Within r²SCAN+SOC, Al_Sn in RhSn2 in No. 225 (1 in 16) is found to have a substitution energy E_sub of -0.29 eV.
Zn substituting for Sc in rock-salt ScS in Fm-3m (1 in 16) was studied in r2SCAN meta-GGA (remark: doubtful: it includes the strain energy of another functional's geometry), where its substitution energy E_sub equals 2.97 eV.